Calculated properties

* isolated Cu adatom on W(110) with 25% Sb in the top layer: r2SCAN+rVV10 (remark: the added element's arrangement is assumed) distance to the nearest W atom (at the easiest hop's saddle) 2.42 Å, height above the clean surface's outermost atom (at the easiest hop's saddle) 1.36 Å, Bader charge (at the easiest hop's saddle) -0.08 e, magnitude of its Hirshfeld spin moment (at the easiest hop's saddle) 0.00 μB